Simulation summary

Task: estimate the PBE0-D3(BJ) result for gaseous [Lu(OiPr)3]2.
Answer: min. d(Lu-O) (central atom–ligand) 1.994 Å, maximum centre–ligand Lu–O bond distance 2.191 Å, intrinsic atomic orbital charge on the central Lu 1.25 e, atoms-in-molecules (AIM) charge of the central Lu atom 2.21 e and internuclear distance between the central atoms 3.390 Å